La3BO3N2 (#62) by DFT-r2SCAN => hole polaron mass 3.7 m_e
CuGa5Te8 (C2) by r2SCAN+rVV10 and r2SCAN => hole polaron mass 0.40 m_e
ordered In0.75Al0.25Sb (#121) by r2SCAN+rVV10 and r2SCAN => hole polaron mass 0.33 m_e
cristobalite SiO2 (#92) by DFT-r2SCAN => hole polaron mass 6.9 m_e
ordered Hg0.5Zn0.5S (#26) by DFT-r2SCAN => hole polaron mass 0.72 m_e
AuOF (#148) by DFT-r2SCAN => hole polaron mass 8.5 m_e
GaZnCuSe3 (#8) by DFT-r2SCAN => hole polaron mass 0.57 m_e
Ca5Ge2N6 (#15) by DFT-r2SCAN => hole polaron mass 5.5 m_e